Calculated properties

NiCo₂V₃Si₃ in No. 156, neutral Si monovacancy (v_Si) (next to 4 Co), 36-atom supercell by PBE => density of electronic states g(E) within roughly 0.4 eV on either side of the Fermi level 0.615 states/eV per atom, spin polarization near EF 5.45 %, cell spin magnetic moment 2.122 μB, maximum spin magnetic moment on a single atom 0.600 μB
SnGe₂Bi₃Sb₃Se₁₂, 2D sheet by PBE => density of electronic states g(E) within roughly 0.4 eV on either side of the Fermi level 0.149 states/eV per atom
TaNbN2 in P-6m2, neutral Nb vacancy, 36-atom cell by PBE => density of electronic states g(E) within roughly 0.4 eV on either side of the Fermi level 0.221 states/eV per atom
Al₂CuO₄ in No. 141, Sb on the Cu site (SbCu), substituted fraction x = 1/4 by PBEsol => density of electronic states g(E) within roughly 0.4 eV on either side of the Fermi level 0.343 states/eV per atom, spin polarization near EF -20.83 %, maximum spin magnetic moment on a single atom 0.307 μB
pyrite-type PtBi2 in Pa-3, neutral Bi vacancy, 24-atom cell by PBEsol => density of electronic states g(E) within roughly 0.4 eV on either side of the Fermi level 0.435 states/eV per atom
NbHfCN in No. 160, B on the C site (BC), substituted fraction x = 1/7 by AM05 => density of electronic states g(E) within roughly 0.4 eV on either side of the Fermi level 0.318 states/eV per atom
ZnCuMg in No. 74, Cd on the Mg site (CdMg), 8.33% Cd-doped by AM05 => density of electronic states g(E) within roughly 0.4 eV on either side of the Fermi level 0.258 states/eV per atom
Mo₂WTaS₈ in No. 156 by r²SCAN+D3(BJ) => density of electronic states g(E) within roughly 0.4 eV on either side of the Fermi level 0.176 states/eV per atom
GeSi₂C₃ in No. 8 by PBEsol => density of electronic states g(E) within roughly 0.4 eV on either side of the Fermi level 0.204 states/eV per atom
Cu₂Ag in No. 164, Cd on the Ag site (CdAg), substituted fraction x = 1/9 by r2SCAN (remark: doubtful) => density of electronic states g(E) within roughly 0.4 eV on either side of the Fermi level 0.296 states/eV per atom
VWS₄ in No. 187, Bi on the vanadium site (Bi_V), substituted fraction x = 1/4 by LDA => density of electronic states g(E) within roughly 0.4 eV on either side of the Fermi level 0.359 states/eV per atom, cell spin magnetic moment 0.004 μB, maximum spin magnetic moment on a single atom 0.001 μB
NiAsSe in No. 198 by PBE+SOC => density of electronic states g(E) within roughly 0.4 eV on either side of the Fermi level 0.503 states/eV per atom